First-principles data

Ag₂Ga₂SeS₃ (C2); HSE06; total magnetic moment per atom: 0.00 μ_B/atom
Pr3Ta2N6 (I4/mmm); r²SCAN (remark: 4f moments left out); total magnetic moment per atom: 0.00 μ_B/atom
Mn5As4 (Cmc21); r²SCAN; total magnetic moment per atom: 0.41 μ_B/atom
CuMnO2 (C2/m); r2SCAN+U+rVV10; total magnetic moment per atom: 0.00 μ_B/atom
ThUC₂ (R3̄m); r²SCAN (remark: the magnetic order is undecided); total magnetic moment per atom: 0.00 μ_B/atom
Ti₃GaO (Cmcm); r²SCAN; total magnetic moment per atom: 0.00 μ_B/atom
Zr4Al3C6 (P63/mmc); r²SCAN; total magnetic moment per atom: 0.00 μ_B/atom
rock-salt HfC (Fm-3m); r²SCAN; total magnetic moment per atom: 0.00 μ_B/atom
tantalum digermanide (P6₂22); r²SCAN; total magnetic moment per atom: 0.00 μ_B/atom
shirokshinite (KNaMg₂Si₄O₁₀F₂); r²SCAN; total magnetic moment per atom: 0.00 μ_B/atom
TiVTc₂ (Fm3̄m); r²SCAN; total magnetic moment per atom: 0.00 μ_B/atom
Sr₂CdAs₂ (Cmc2₁); r2SCAN+rVV10; total magnetic moment per atom: 0.00 μ_B/atom